Computed values

Formula & Space group & System & Functional & Remark & Result \\
\hline
Ca3Zn2As4 & C2/m & (010) surface, 4.1 Å film & r2SCAN+SOC & - & electron affinity χ 2.85 eV \\
BiVO4 (100) surface & C2 & 12.6 Å film & AM05 & - & electron affinity χ 4.61 eV \\
Bi2SSeI2 & - & Te-for-I substitution (site 2 of 2) in a sheet, 1 in 12 & HISS & doubtful & electron affinity χ 5.96 eV \\
Ba2AuZn3 & Fmmm & neutral vacant Au site, 36-atom cell & r2SCAN & - & average outward breathing displacement of the defect's nearest neighbours 0.193 Å; maximum atomic displacement in the host lattice 0.202 Å \\
Hf6C3N2O & P-1 & neutral vacant Hf site (next to 3 C and 3 N), 36-atom cell & r2SCAN+SOC & - & density of states within about 0.4 eV of the Fermi energy 0.201 states/eV per atom \\
LaAuO3 & P21/m & neutral Cu interstitial, 30-atom cell & HSE06 & - & theoretical widest band gap in the vicinity of the Fermi level 1.733 eV; theoretical energy of the lowest unoccupied state relative to the highest occupied state 1.733 eV; total spin moment ms of the cell 1 Bohr magnetons; largest local spin magnetic moment μ_spin 0.475 Bohr magnetons \\
Cr3Si-type Mo3Sn & - & W-for-Sn substitution, 1 in 8 & r2SCAN & - & density of states within about 0.4 eV of the Fermi energy 0.626 states/eV per atom \\
Hf2ZnC & R-3m & neutral vacant Hf site, 28-atom cell, from the pure elements & PBEsol & - & formation energy 5.13 eV \\